According to r2SCAN+rVV10, SnTe5 [C2/m] has an ω_p of 1.69 eV, an RMS Fermi velocity of 4.14 ×10⁵ m/s, a resistivity–mean free path product (ρλ) of 75.5 ×10⁻¹⁶ Ω m², a lowest plasma frequency ω_p of 1.57 eV, a largest intraband plasma frequency of 1.79 eV and a ρ × λ (best axis) of 62.7 ×10⁻¹⁶ Ω m².

At the r2SCAN+rVV10 level, CaLaSbTe [No. 160] shows a VBM-referenced center of mass of the occupied Sb 5p partial DOS of -1.11 eV, a number of electrons in occupied 5s states per Te atom of 1.7, a VBM-referenced center of mass of the occupied Te 5s partial DOS of -10.81 eV, a number of electrons in occupied 5p states per Te atom of 4.9 and a VBM-referenced center of mass of the occupied Te 5p partial DOS of -2.47 eV.

At the DFT-r2SCAN level, Y3Mg4 [No. 139] shows a spectral width of the hyperbolic regime of 0.00 eV and an average imaginary part of the interband relative permittivity (800–2500 nm) of 33.

According to DFT-r2SCAN, Y2Rh2Zn3 [No. 12] has a Bader volume averaged over Y sites of 15.6 Å3, a Bader volume averaged over Rh sites of 22.8 Å3 and a Bader volume averaged over Zn sites of 17.0 Å3.

According to DFT-r2SCAN, BaAg2BiF8 [No. 31] has a total spin mag. moment incl. SO coupling of 0.98 μB per formula unit.

At the r2SCAN+rVV10 level, Sr4GeS5 [No. 79] shows an electron effective mass of 0.46 m_e.

At the DFT-r2SCAN level, Sc2MnNi9 [No. 123] shows a volume dependence of the magnetic moment, ∂ln m/∂ln V of 0.91 and a bulk modulus of elasticity of 166 GPa.

According to r2SCAN+rVV10, RbMnSb [No. 129] has an electron density-of-states effective mass of 3.0 m_e, an effective density of states in the conduction band at 300 K of 1.3e+20 cm⁻³, an energy offset of the next same-spin conduction band of 0.00 eV, a m_h* of 0.84 m_e, a hole density-of-states effective mass of 2.5 m_e and an effective valence band density of states (300 K) of 1e+20 cm⁻³.

According to DFT-HSE06, CaIn4SnSe8 [R3m] has a calculated band gap including spin-orbit coupling of 0.00 eV.

At the DFT-r2SCAN level, Sc12Co6Pt [No. 204] shows a Sc 3d projected DOS at the Fermi level (states/eV per Sc atom) of 0.77, a Co 3d projected DOS at the Fermi level (states/eV per Co atom) of 0.54 and a Pt 5d projected DOS at the Fermi level (states/eV per Pt atom) of 0.097.

According to DFT-r2SCAN, TlLaO [P4/nmm] has an ε_1 at 633 nm of 0.34 and an imaginary part of the dielectric constant at a wavelength of 633 nm of 17.

At the DFT-r2SCAN level, Cs2S2O3·H2O [No. 12] shows a C46 of 1.5 GPa.